Computed values

Crystal & Symmetry & Theory & Remark & Result \\
\hline
dysprosium platinum boride (DyPt₃B) & P4mm, tetragonal & r2SCAN meta-GGA & - & modulus of elasticity in shear 62.6 GPa; E-modulus 170 GPa; ν 0.36; mass density 16 g/cm3; B 198 GPa; universal elastic anisotropy index 0.72 \\
Y8As3S4 & C2/m & r2SCAN meta-GGA & - & density of states at the Fermi level 0.36 per eV per atom \\
La₈GeSb₅ & I4̄, tetragonal & r2SCAN+rVV10 & metallic, and in good metals electrons carry most of the heat & Pugh's ratio B/G 2.01; longitudinal sound velocity 3.82 km/s; v_t 2.09 km/s; average sound speed v_avg 2.33 km/s; Debye temperature 219 K; κ_min 0.44 W/(m·K) \\
LiAgCl2 & I-42d & r2SCAN + SOC & - & valence-band spin splitting 12 meV; α (VB spin splitting) 0.09 eV Å; spin-splitting energy ΔE (CB) 0.00 meV \\
CuGa₂Te₃I & Cm, monoclinic & r2SCAN meta-GGA & - & r2SCAN gap without SOC 0.72 eV \\
KOsH2Br8 & P-1 & r2SCAN+rVV10 & - & H quadrupolar coupling magnitude 0.104 MHz; highest pure quadrupole resonance frequency of hydrogen 0.079 MHz \\
RbPb3Cl7 & C2/m & r2SCAN shifted to the HSE06 gap + SOC & - & long-wavelength limit of the optical refractive index n_∞ 2.06; high-frequency dielectric constant 4.26; real refractive index (589 nm) 2.16; long-wavelength birefringence 0.105; double refraction for 589 nm light 0.137; Abbe number 14 \\
ThMn12-type LaFe₁₂ & - & r2SCAN meta-GGA & - & volume 13.7 A^3/atom \\